| Formula | Case | Theory | Remark | Mean cation Bader charge q_Bader in cation plane 1 [e] | Mean cation Bader charge q_Bader in cation plane 2 [e] | Mean cation Bader charge q_Bader in cation plane 3 [e] | Mean cation Bader charge q_Bader in cation plane 4 [e] | Mean cation Bader charge q_Bader in cation plane 5 [e] | Mean cation Bader charge q_Bader in cation plane 6 [e] |
|---|---|---|---|---|---|---|---|---|---|
| (001)-oriented polar orthorhombic Hf0.5Zr0.5O2 (space group Pca2_1) between short-circuited (110)-oriented tantalum electrodes | 8 cation planes thick, ordered alloy, bcc Ta strained to fit the film, abrupt single-domain model, polarization counted from cubic fluorite, polarized from bottom to top, with one O moved from the film's outermost layer into the electrode at the bottom interface, one per 79 Å², neutral cell, planes counted from the interface that the polarization points away from | r2SCAN+rVV10 | not checked against measurements | 2.30 | 2.66 | 2.67 | 2.67 | 2.67 | 2.67 |
| (001)-oriented polar orthorhombic Hf0.5Zr0.5O2 (space group Pca2_1) between short-circuited (110)-oriented tungsten electrodes | 8 cation planes thick, ordered alloy, bcc W strained to fit the film, abrupt single-domain model, polarization counted from cubic fluorite, polarized from bottom to top, with one added H atom in the bottom electrode, one per 79 Å², neutral cell, planes counted from the interface that the polarization points away from | r2SCAN+rVV10 | not checked against measurements | 2.45 | 2.67 | 2.67 | 2.67 | 2.67 | 2.67 |
| metal-ferroelectric-metal stack of (111)-oriented Pca2_1 Hf0.5Zr0.5O2 and Ir(111) electrodes at zero bias | 6 cation planes thick, ordered alloy, fcc Ir strained to fit the film, abrupt single-domain model, polarization counted from cubic fluorite, with 1/2 O added and 1/2 H added for each outermost cation at its top interface, polarized toward the top interface, planes counted from the interface that the polarization points away from | r2SCAN+rVV10 | not checked against measurements | 2.61 | 2.67 | 2.67 | 2.67 | 2.67 | 2.63 |
| a shorted capacitor of tetragonal (P4mm) PbZr0.5Ti0.5O3 (001) between Al(001) electrodes | 16 cation planes thick, ending in (Zr,Ti)O2 below and PbO above, ordered alloy, fcc Al strained to fit the film, abrupt single-domain model, polarized away from the top interface, planes counted from the interface that the polarization points away from | r2SCAN+rVV10 | not checked against measurements | 1.27 | 2.44 | 1.40 | 2.46 | 1.40 | 2.46 |
| short-circuited asymmetric capacitor of tetragonal PbTiO3 (001) (P4mm) on SrRuO3(001) with SrO termination, topped by Ir(001) | 17-cation-plane film with TiO2 terminations, cubic-perovskite SrRuO3 and fcc Ir matched to the film in-plane lattice, sharp interfaces, single domain, P pointing toward the bottom interface, planes counted from the top | r2SCAN+rVV10 | not checked against measurements | 2.21 | 1.44 | 2.30 | 1.43 | 2.30 | 1.43 |
| wurtzite AlN(0001) slab between two HfN(110) contacts held at equal potential | thickness: 8 cation planes, electrodes: HfN (B1) strained to the film, model: abrupt single-domain, plane numbering: along P | r2SCAN+rVV10 | not checked against measurements | 2.39 | 2.40 | 2.40 | 2.40 | 2.40 | 2.40 |
| short-circuited Mo(111)/wurtzite Al0.86B0.14N(0001)/Mo(111) capacitor | 8 cation planes thick, ordered alloy with zigzag chains of the rarer cation, bcc Mo strained to fit the film, abrupt single-domain model, planes counted from the interface that the polarization points away from | r2SCAN+rVV10 | not checked against measurements | 2.36 | 2.36 | 2.36 | 2.36 | 2.36 | 2.36 |
| MFM capacitor of tetragonal (P4mm) PbZr0.5Ti0.5O3 (001) with its VN(001) top and bottom electrodes shorted | 17 cation planes thick, ending in PbO, ordered alloy, rock-salt VN strained to fit the film, abrupt single-domain model, planes counted from the interface that the polarization points away from | r2SCAN+rVV10 | not checked against measurements | 1.31 | 2.43 | 1.39 | 2.45 | 1.40 | 2.45 |